compound	space group	system	theory	remark	result
gas-phase oxidative addition WCp2 + NH3 → WH(NH2)Cp2	-	-	transition-state theory with Eckart tunneling on PBE0-D3(BJ)//ωB97X-D3(BJ)	the same calculation in ωB97M-V missed its lab check on rates; needs a change of spin, so may be far slower; may be far slower at low pressure; strong spin-orbit coupling is left out	log10 of the high-pressure rate constant k_∞ (cm³ molecule⁻¹ s⁻¹) on the singlet potential energy surface at T = 100 °C -18.3; log10 of the high-pressure rate constant k_∞ (cm³ molecule⁻¹ s⁻¹) on the singlet potential energy surface at T = 200 °C -17.4; log10 of the high-pressure rate constant k_∞ (cm³ molecule⁻¹ s⁻¹) on the singlet potential energy surface at T = 300 °C -16.8; log10 of the high-pressure rate constant k_∞ (cm³ molecule⁻¹ s⁻¹) on the singlet potential energy surface at T = 400 °C -16.3
NiSi	Pnma	point defect Cu_Ni	DFT-r2SCAN	not checked against measurements	dissolution energy of Cu with elemental bulk Cu and Ni as reference states 1.36 eV
atomic F adsorbed on Ir(211) precovered with 5.5 H per nm²	-	1.09 nm² cell	optB88-vdW//rev-vdW-DF2	the same calculation in rev-vdW-DF2 missed its lab check on clean surfaces	E_ads (negative if bound) -3.61 eV; adsorption energy penalty vs. the clean surface (positive = weaker binding) 0.61 eV
initially bare rutile TiO2(110), after adsorbing 2.6 HCl per nm²	-	removal of one surface atom as H2O(g), 1.15 nm² cell	rev-vdW-DF2//r2SCAN+rVV10	not checked against measurements; an upper bound; sensitive to the slab's thickness	ΔE_removal at the most favorable site found, with any ligands drawn from the surface 1.94 eV
PF2(a) → PF(a) + F(a) on the Al-terminated (100) face of RuAl	-	-	RPBE//rev-vdW-DF2	not checked against measurements	reaction energy with each species adsorbed separately -1.70 eV
heavily indium-doped 3C-SiC (F-43m, doping concentration 1.5×10²¹ cm⁻³, 3.12% C-site substitution)	-	non-SOC calculation, ordered array of neutral impurities, host at its undoped r2SCAN lattice constants	TASK on r2SCAN geometries	not checked against measurements	calculated mean energy of the second-lowest majority-spin impurity band in the gap (above the valence band edge) 1.74 eV; calculated bottom of the second-lowest majority-spin impurity band in the gap (above the valence band edge) 1.61 eV; calculated top of the second-lowest majority-spin impurity band in the gap (above the valence band edge) 1.96 eV; filling of the second-lowest majority-spin impurity band in the gap 100 %; share on In of the second-lowest majority-spin impurity band in the gap 31 %; weight of the second-lowest majority-spin in-gap impurity band on the atoms neighboring In 24 %
S-substitutional Ti in freestanding ML 1T-SnS2	-	-	DFT-HSE06	the same atoms are lower as another defect; such sites, shapes and spins missed their lab check	M_tot (spin only, q = 0) 2 μB; d_min(Ti–S) in charge state 0 2.38 Å; net Bader charge of Ti in the 0 charge state 1.55 e; M_tot (spin only, q = -1) 1 μB; d_min(Ti–S) in charge state -1 2.39 Å; Ti height above the top atomic layer in charge state -1 0.16 Å
clean (111) surface of copper in comparison with amorphous SiO2 bearing 4.1 OH per square nanometer	-	initial uptake of TaCl5 after the inhibitor aniline (100 Pa; a full layer wherever it stays), under 10 Pa of precursor	transition-state theory on r2SCAN+rVV10 (no better than guessing on published processes)	this method missed its lab check on sticking probabilities; first steps on ideal surfaces, not a film's selectivity; one patch of a glass that a learned potential made; the limits are for a further step that takes 1 s or no time; the slab has a lower form; this approach missed its lab check on selectivity	lower bound on log10 of the ratio of uptake rates, Cu(111) to SiO2, at 400 °C -2.0; lower bound on log10 of the ratio of uptake rates, Cu(111) to SiO2, at 550 °C -4.4; upper limit of log10 of the uptake rate on Cu(111) over that on SiO2 at 400 °C 0.2; upper limit of log10 of the uptake rate on Cu(111) over that on SiO2 at 550 °C 0.4
Mo	Im-3m	freestanding 0.46 nm (111) film, number of atomic layers: 5, T: 300 K, transport axis: [1-21]	DFT-r2SCAN	not checked against measurements; very sensitive to the Fermi level	ballistic electrical conductance per unit transverse length 1.52 G₀/nm; ballistic electrical conductance divided by cross-section area 0.259 ×10¹⁵ S/m²; ratio of ballistic conductance per cross-sectional area to that of the bulk 0.217; conductivity normalised by its bulk value at the same constant τ 0.0654
BO(ads) → B(ads) + O(ads) on RuSi(110) (CsCl type, Ru/Si termination)	-	-	optB88-vdW//rev-vdW-DF2	not checked against measurements	reaction energy with each species adsorbed separately 1.31 eV
an isolated pair of neutral Cr atoms	-	lowest electronic state found, the interaction energy over the bare nuclei's repulsion	scalar-relativistic r2SCAN	not checked against measurements	φ(r = 1.8 Å) -8.72e-05
free-standing (11-20) film of 4 cation layers cut from hexagonal (P-3m1) La2O3	-	hkl relative to a 3.9 Å × 3.9 Å × 6.1 Å cell, unpassivated	one-shot HSE06 on r2SCAN+rVV10 orbitals and geometries	this method missed its lab check; the k-mesh can miss a band edge	depth of the bulk valence band maximum below the average of the two surface vacuum levels 5.01 eV